1. cubic Mg₃InN [Pm-3m], (100) facet: DFT-r2SCAN (remark: on the Mg2N side of (100), nearest to Mg and N) barrier to splitting gaseous H2 in r2SCAN 0.61 eV, energy of H2's fragments side by side in r2SCAN -0.66 eV, transition-state energy for splitting H2 in r2SCAN 0.61 eV
2. monoclinic Ag₂HgSiSe₂S₂ [C2], (100) facet: DFT-r2SCAN (remark: on (100), next to Ag and S) barrier to splitting gaseous H2 in r2SCAN 1.469 eV, energy of H2's fragments side by side in r2SCAN 1.34 eV, transition-state energy for splitting H2 in r2SCAN 1.47 eV
3. Nd3Mg4Ga4 [Immm], (100) surface: the study of a molecule's splitting in DFT (r2SCAN, on a path from the gas that only a learned potential relaxed) (remark: on (100)) barrier to splitting gaseous H2 in r2SCAN 0 eV
4. hexagonal Zr₅Pb₃Si [P6₃/mcm], (10-10) facet: DFT-r2SCAN (remark: on (10−10), with the saddle 0.23 eV below the gas) barrier to splitting gaseous H2 in r2SCAN 0 eV
5. tetragonal MnAl₂ [P4/mmm], (001) facet: DFT-r2SCAN (remark: on (001), nearest to Al) barrier to splitting gaseous H2 in r2SCAN 0.45 eV, transition-state energy for splitting H2 in r2SCAN 0.45 eV
6. bcc iron, (110) facet: DFT-r2SCAN (remark: on (110)) barrier to splitting gaseous H2 in r2SCAN 0.016 eV, energy of H2's fragments side by side in r2SCAN -1.58 eV
7. cubic Sc₃Zn₃O [Fd-3m], (111) facet: the study of a molecule's splitting in DFT (r2SCAN, on a path from the gas that only a learned potential relaxed) (remark: on the ScZn side of (111)) barrier to splitting gaseous H2 in r2SCAN 0 eV
8. hexagonal Cu₅Al [P-62m], (0001) facet: DFT-r2SCAN (remark: on the Cu side of (0001), next to Cu) barrier to splitting gaseous H2 in r2SCAN 0.35 eV, transition-state energy for splitting H2 in r2SCAN 0.35 eV, energy of H2's fragments side by side in r2SCAN -0.42 eV
9. orthorhombic Zr₃AlN [Cmcm], (130) facet: DFT-r2SCAN (remark: on (130), with the saddle 0.38 eV below the gas) barrier to splitting gaseous H2 in r2SCAN 0 eV
10. monoclinic Ta₁₁Al₄ [P2/m], (10-1) facet: DFT-r2SCAN (remark: on the Ta3Al side of (10−1), with the saddle 0.62 eV below the gas) barrier to splitting gaseous H2 in r2SCAN 0 eV
11. monoclinic Hg₃TeS₂ [Cc], (010) facet: DFT-r2SCAN (remark: on (010), next to Hg and S) barrier to splitting gaseous H2 in r2SCAN 1.029 eV, energy of H2's fragments side by side in r2SCAN 0.47 eV, transition-state energy for splitting H2 in r2SCAN 1.03 eV
12. orthorhombic ordered V₅Ge₁.₅Si₁.₅ [Fmm2], (001) facet: DFT-r2SCAN (remark: on the first side of (001)) barrier to splitting gaseous H2 in r2SCAN 0 eV
13. tetragonal FeNi₈ [I4/mmm], (301) facet: the study of a molecule's splitting in DFT (r2SCAN, on a path from the gas that only a learned potential relaxed) (remark: on (301)) barrier to splitting gaseous H2 in r2SCAN 0 eV
14. tetragonal ZrVGe [I4/mmm], (001) facet: DFT-r2SCAN (remark: on (001), with the saddle 0.09 eV below the gas) barrier to splitting gaseous H2 in r2SCAN 0 eV
15. orthorhombic Er₂Co₂Sn [Cmmm], (010) facet: DFT-r2SCAN (remark: on the Er side of (010), next to Er) barrier to splitting gaseous H2 in r2SCAN 0.021 eV
16. orthorhombic Ti₄Fe₂As₃ [Amm2], (131) facet: DFT-r2SCAN (remark: on the FeAs side of (131), with the saddle 0.33 eV below the gas) barrier to splitting gaseous H2 in r2SCAN 0 eV
17. orthorhombic Ti₃CSb [Imma], (101) facet: DFT-r2SCAN (remark: on the Ti3C2 side of (101), with the saddle 0.40 eV below the gas) barrier to splitting gaseous H2 in r2SCAN 0 eV
18. tetragonal LaBiSe [P4/nmm], (001) facet: DFT-r2SCAN (remark: on (001), next to La and Se) barrier to splitting gaseous H2 in r2SCAN 1.79 eV, barrier to splitting adsorbed H2 in r2SCAN 1.90 eV, transition-state energy for splitting H2 in r2SCAN 1.79 eV, energy of H2's fragments side by side in r2SCAN 1.76 eV
19. tetragonal MgGeP₂ (magnesium germanium phosphide) [I-42d], (102) facet: DFT-r2SCAN (remark: on (102), nearest to Ge and P) barrier to splitting gaseous H2 in r2SCAN 0.407 eV, barrier to splitting adsorbed H2 in r2SCAN 0.54 eV, transition-state energy for splitting H2 in r2SCAN 0.41 eV
20. NiAs-type titanium monoantimonide, (10-10) facet: DFT-r2SCAN (remark: on (10−10), with the saddle 0.31 eV below the gas) barrier to splitting gaseous H2 in r2SCAN 0 eV
21. GdSi2 [P6/mmm], (11-20) surface: DFT-r2SCAN (remark: on (11−20), next to Gd and Si) barrier to splitting gaseous H2 in r2SCAN 0.731 eV, barrier to splitting adsorbed H2 in r2SCAN 0.90 eV, transition-state energy for splitting H2 in r2SCAN 0.73 eV, energy of H2's fragments side by side in r2SCAN 0.42 eV
22. Ag2SnTe2S [Cmc21], (100) surface: DFT-r2SCAN (remark: on (100), next to S and Sn) barrier to splitting gaseous H2 in r2SCAN 1.349 eV, energy of H2's fragments side by side in r2SCAN 0.88 eV, transition-state energy for splitting H2 in r2SCAN 1.35 eV
23. Mg7In2 [P-31m], (0001) surface: DFT-r2SCAN (remark: on (0001), next to Mg) barrier to splitting gaseous H2 in r2SCAN 0.766 eV, transition-state energy for splitting H2 in r2SCAN 0.77 eV, energy of H2's fragments side by side in r2SCAN -0.42 eV
24. ScO [Pmmn], (031) surface: DFT-r2SCAN (remark: on (031), with the saddle 0.17 eV below the gas) barrier to splitting gaseous H2 in r2SCAN 0 eV
25. hexagonal SnTaS₂ [P6₃/mmc], (0001) facet: DFT-r2SCAN (remark: on the Sn side of (0001), next to Sn) barrier to splitting gaseous H2 in r2SCAN 1.622 eV, energy of H2's fragments side by side in r2SCAN 1.40 eV, transition-state energy for splitting H2 in r2SCAN 1.62 eV
26. orthorhombic Hg₂ZnS₃ [Cmc2₁], (010) facet: DFT-r2SCAN (remark: on (010), nearest to Hg and S) barrier to splitting gaseous H2 in r2SCAN 1 eV, transition-state energy for splitting H2 in r2SCAN 1.00 eV, energy of H2's fragments side by side in r2SCAN 0.15 eV
27. cubic Nd₃ZnN [Pm-3m], (100) facet: DFT-r2SCAN (remark: on the Nd2N side of (100), with the saddle 0.04 eV below the gas) barrier to splitting gaseous H2 in r2SCAN 0 eV
28. monoclinic YHf₃N₄ [C2/m], (101) facet: DFT-r2SCAN (remark: on (101), next to Hf) barrier to splitting gaseous H2 in r2SCAN 0.355 eV, barrier to splitting adsorbed H2 in r2SCAN 0.44 eV, transition-state energy for splitting H2 in r2SCAN 0.36 eV, energy of H2's fragments side by side in r2SCAN -0.99 eV
29. Sc4O [P2/m], (102) surface: the study of a molecule's splitting in DFT (r2SCAN, on a path from the gas that only a learned potential relaxed) (remark: on (102)) barrier to splitting gaseous H2 in r2SCAN 0 eV
30. cubic Mn₂Fe₂₁B₆ [Fm-3m], (111) facet: DFT-r2SCAN (remark: on (111), with the saddle 0.29 eV below the gas) barrier to splitting gaseous H2 in r2SCAN 0 eV
31. monoclinic Ba₅ScO₆ [C2/m], (131) facet: DFT-r2SCAN (remark: on (131), next to Ba and O) barrier to splitting gaseous H2 in r2SCAN 0.228 eV, energy of H2's fragments side by side in r2SCAN 0.03 eV, transition-state energy for splitting H2 in r2SCAN 0.23 eV
32. tetragonal Mg₂Zr [I4/mmm], (001) facet: DFT-r2SCAN (remark: on (001), next to Mg) barrier to splitting gaseous H2 in r2SCAN 0.822 eV, transition-state energy for splitting H2 in r2SCAN 0.82 eV